V2Te3 (R-3) | DFT-HSE06 (remark: not the ground state; doubtful: the cell isn't fully relaxed) | E_f: -0.8 eV/atom
K2CsCl3 (Immm) | DFT-r2SCAN | E_f: -2.2 eV/atom
SnWS2Se2 (Cm) | rVV10 | E_f: -0.3 eV/atom
AlB3P2As2 (P3m1) | MACE-MPA-0 (machine-learned potential) (remark: doubtful: it relaxed to a cell whose proportions differ from the given one's by over 8%) | E_f: -0.1 eV/atom
Sc2SSe2 (Immm) | DFT-HSE06 | E_f: -2.0 eV/atom
In2AlPdPt2Zr3 (Amm2) | MS-B86bl | E_f: -0.9 eV/atom
Ga2NP (Cm) | DFT-PBEsol | E_f: -0.3 eV/atom
Pd5S2 (C2/c) | N12 (remark: doubtful: it includes the strain energy of another functional's geometry) | E_f: -0.2 eV/atom
MnMgF4 (C2/c) | DFT-r2SCAN | E_f: -3.3 eV/atom
Mo2Ta6Hf (C2/m) | DFT-r2SCAN | E_f: -0.1 eV/atom
Ba4GaGe7 (P-6m2) | DFT-PBEsol | E_f: -0.5 eV/atom
VMo2Se5Te (Cm) | SevenNet-l3i5 (machine-learned potential) (remark: doubtful: it includes the strain energy of another functional's geometry) | E_f: -0.6 eV/atom
BiSn6Ni (C2/m) | DFT-PBEsol | E_f: 0.0 eV/atom
RbKMn2F6 (I-42m) | RPA@r²SCAN (remark: not the ground state; doubtful: it includes the strain energy of another functional's geometry) | E_f: -3.0 eV/atom
WRu3 (I4/mmm) | MACE-MPA-0 (machine-learned potential) | E_f: 0.0 eV/atom
AlCr2Ti2C3 (P6_3/mmc) | SevenNet-l3i5 (machine-learned potential) | E_f: -0.6 eV/atom
CuPd7P2 (I4/mmm) | BEEF-vdW (remark: doubtful: it includes the strain energy of another functional's geometry) | E_f: -0.3 eV/atom
AlSiO3 (P-31m) | RPA@r²SCAN | E_f: -3.0 eV/atom
Sn3Ge3Cl16 (P1) | DFT-HSE06 (remark: doubtful: it includes the strain energy of another functional's geometry) | E_f: -0.8 eV/atom
SnTiZr (I4/mmm) | DFT-HSE06 (remark: doubtful: it includes the strain energy of another functional's geometry) | E_f: -0.6 eV/atom
Bi3Pt4SbAs4 (R3) | DFT-HSE06 (remark: doubtful: it includes the strain energy of another functional's geometry) | E_f: -0.5 eV/atom
HgRhIr2La2 (C2/m) | DFT-PBEsol | E_f: -0.5 eV/atom
SnV8 (I4/mmm) | r²SCAN+SOC (remark: doubtful: it includes the strain energy of another functional's geometry) | E_f: 0.0 eV/atom
Ir5Mo (C2/m) | DFT-HSE06 (remark: doubtful: it includes the strain energy of another functional's geometry) | E_f: -0.2 eV/atom
Zr4Se3Te5 (Pm) | r²SCAN+D3(BJ) | E_f: -1.2 eV/atom
Sn2TaSe6 (C2/m), 2D form, 1-layer-thick film | MS-PBEl (remark: doubtful: it includes the strain energy of another functional's geometry) | E_f: -0.4 eV/atom
Ni2CoV2Si4 (I4mm) | DFT-PBEsol | E_f: -0.3 eV/atom
InLiSe2 (R-3m) | optB88-vdW (remark: doubtful: it includes the strain energy of another functional's geometry) | E_f: -0.8 eV/atom
AgGdMg (P-62m) | BEEF-vdW (remark: not the ground state; doubtful: it includes the strain energy of another functional's geometry) | E_f: -0.2 eV/atom
W2Ti3ZrSi4 (Amm2) | PET-OMAD-S (machine-learned potential) | E_f: -0.7 eV/atom
Sc5GeSe5 (C2/m) | DFT (LDA) (remark: doubtful: it includes the strain energy of another functional's geometry) | E_f: -1.7 eV/atom
MoZrSe4 (Cm), 2D form, 1-layer-thick film | optPBE-vdW (remark: doubtful: it includes the strain energy of another functional's geometry) | E_f: -0.8 eV/atom